tetragonal VPd$_2$Pt in P4/mmm | SevenNet-0 (machine-learned potential) | highest Γ-point phonon frequency of the simulation cell: 207.9 cm^-1 | energy of mixing ΔE$_{mix}$ (reference states: VPt$_3$ and VPd$_3$, both in space group Pm$\bar{3}$m): -13.35 meV/atom
Ag2In2SeSTe2 in P1 | HSE06 | highest Γ-point phonon frequency of the simulation cell: 294.6 cm^-1 | energy of mixing ΔE$_{mix}$ (reference states: AgInSTe and AgInSeTe, both in space group Cc): 0.392 meV/atom
monoclinic Ti$_2$Pd$_3$ in C2/m | EAM (force field) | highest Γ-point phonon frequency of the simulation cell: 267.1 cm^-1
monoclinic Al$_4$TeSe$_2$S in Pm | PET-MAD-S 1.6+D3(BJ) (machine-learned potential) | highest Γ-point phonon frequency of the simulation cell: 442.3 cm^-1
tetragonal Rb$_2$AgCl$_7$ in I4/mmm | r²SCAN | highest Γ-point phonon frequency of the simulation cell: 355.3 cm^-1
rhombohedral ZnCd$_3$O$_8$ in R$\bar{3}$ | HSE06 | highest Γ-point phonon frequency of the simulation cell: 979.5 cm^-1 | energy of mixing ΔE$_{mix}$ (reference states: ZnO$_2$ and CdO$_2$, both in space group Pa$\bar{3}$): 22.07 meV/atom
Co2CrS4 in P-42m | r2SCAN+rVV10 (remark: doubtful: the run may have ended in a false, metastable or unconverged electronic or spin state) | highest Γ-point phonon frequency of the simulation cell: 494.8 cm^-1
trigonal CoPd$_2$Al$_3$ in P$\bar{3}$m1 | EAM (force field) | highest Γ-point phonon frequency of the simulation cell: 257.7 cm^-1 | energy of mixing ΔE$_{mix}$ (reference states: PdAl and CoAl, both in space group Pm$\bar{3}$m): 24.49 meV/atom
tetragonal CdHgZn$_2$Se$_4$ in I$\bar{4}$ | HSE06 | highest Γ-point phonon frequency of the simulation cell: 211.1 cm^-1 | energy of mixing ΔE$_{mix}$ (reference states: CdZnSe$_2$ and HgZnSe$_2$, both in space group I$\bar{4}$2d): 0.186 meV/atom
monoclinic AlGa$_2$P$_2$Sb in Cm | HSE06 | highest Γ-point phonon frequency of the simulation cell: 432.1 cm^-1
monoclinic LiHIBr in Cm | r²SCAN | highest Γ-point phonon frequency of the simulation cell: 2099 cm^-1
tetragonal BeZnSe$_2$ in P$\bar{4}$m2 | LDA | highest Γ-point phonon frequency of the simulation cell: 525.6 cm^-1 | energy of mixing ΔE$_{mix}$ (reference states: ZnSe and BeSe, both in space group F$\bar{4}$3m): 24.25 meV/atom